Crystal & Theory & Result \\
\hline
Si-site Sb at the junction of amorphous Ti0.50(Si,Ge)0.50 with Si0.5Ge0.5 (sample no. 3, layer 4, site no. 1, local environment: 1 Ge, 3 Si) & r²SCAN (VASP, relaxed) & segregation energy E_seg from the bulk -0.534 eV; shift in the Schottky barrier for electrons -0.641 eV; volume change on adding the dopant 14.1 Å^3 \\
the insertion of GeH2 into H3Ge-OCH3 & CCSD(T) at the basis limit & complex binding energy 73.96 kJ/mol; insertion barrier relative to separated reactants -19.22 kJ/mol; overall reaction energy -176.65 kJ/mol \\
sample 14 of the contact of amorphous Ti0.50Si0.50 on silicon with Si replaced by B at plane 2, site 1 (4 Si neighbours) & r²SCAN (VASP, relaxed) & segregation energy E_seg from the bulk -0.651 eV; shift in the Schottky barrier for electrons 0.161 eV; volume change on adding the dopant -5.61 Å^3 \\
In for Si in plane 2 (site 4, with 2 Ti and 3 Si as neighbours) at a contact of amorphous Ti0.50Si0.50 on Si, sample 23 & PET-MAD (a learned potential, unrelaxed) & segregation energy E_seg from the bulk -1.23 eV \\
Σ3(112) GB in Mo with O segregated to both the large- and small-volume substitutional sites & PET-MAD (a learned potential) & ΔE_seg per defect -2.27 eV; γ_GB -5.37 J m-2; excess volume 1.13 Å \\
Mo Σ11(113) with C_i at GB site 3 & DFT-r2SCAN & ΔE_seg per defect -1.61 eV; γ_GB 1.26 J m-2; excess volume 0.518 Å; resistance-area product 0.9864 fΩ m² \\
Si hopping along Si¹⁺-O-Si²⁺ at a Si(111)/SiO2 interface, model A (across 10: Si-O-Si 135°) & PET-MAD (a learned potential) & formation energy E_f relative to the atom in bulk crystalline Si 1.59 eV; activation barrier E_a for the diffusion jump 0.955 eV \\
C for Ge in the film (site 9, with 7 Ti and 1 Si as neighbours) at a contact of amorphous Ti0.33(Si,Ge)0.67 on Si0.5Ge0.5, sample 2 & r²SCAN (VASP, relaxed) & segregation energy E_seg from the bulk 0.0411 eV; shift in the Schottky barrier for electrons -0.0601 eV; volume change on adding the dopant -5.16 Å^3 \\